Calculated properties

[rev-vdW-DF2] the reaction CHCHO* + O* → CCHO* + OH* on Mo(321) (remark: not checked against measurements): reaction energy at infinite separation of the adsorbed species = 0.10 eV
[HSE06] L21 YPd2Sn, r2SCAN structure (remark: the lattice has imaginary phonons at 295 K in one or more functionals): ⟨v_F⟩ = 7.05 ×10⁵ m/s
[r²SCAN+rVV10] SiN:H (Si-rich, amorphous, H content 13 at.%, model Si52N56H16), reaction Si-H + H2O → Si-OH + H2 of one molecule with one Si-H bond, at one 1.48 Å bond picked as typical, with the attacked Si bonded to 1 H and 3 N, and the leaving H to 1 Si (remark: not checked against measurements; the glass is a bond-switching model): insertion energy of the intact molecule from the gas phase to a site beside the bond in the empty glass = -0.58 eV
[optB88-vdW//rev-vdW-DF2] the reaction Zn(Me-amd)* → Zn* + Me-amd* on Rh(111), Me-amd: N,N'-dimethylacetamidinate (remark: the same calculation in rev-vdW-DF2 missed its lab check): E_a from the adsorbed reactant = 0.00 eV
[r²SCAN-D4//PBE0-D3(BJ)] the gas-phase reaction Mo(EtCp)(CO)2(NO) + NH3 → Mo(NH2)(CO)2(NO) + EtCpH (remark: not checked against measurements): enthalpy change of the reaction at 298 K = 194.5 kJ mol⁻¹
[r²SCAN-D4//PBE0-D3(BJ)] gas-phase reaction V(NtBu)(OiPr)3 → V(NtBu)H(OiPr)2 + Me2CO (remark: not checked against measurements): enthalpy change of the reaction at 298 K = 183.8 kJ mol⁻¹
[ωB97M-V with measured sublimation enthalpies] reaction 4/3 RuOF4(g) + 2/3 Si2H6(g) → Ru(s) + 1/3 RuO4(g) + 4/3 SiF4(g) + 2 H2(g) (remark: this method missed its lab check): enthalpy of reaction at 298 K = -12.83 eV
[r²SCAN+rVV10] Pca2_1 ZrO2 (010) slab in vacuum (6 cation layers), polar axis c, with 2 H2O taken up on each face per 27 Å² cell (remark: not checked against measurements): relative energy (references: bulk monoclinic P21/c and free H2O, 0 K) = 0.0 meV per cation, parent-crystal ΔE vs. bulk monoclinic (P21/c) = 34.8 meV per cation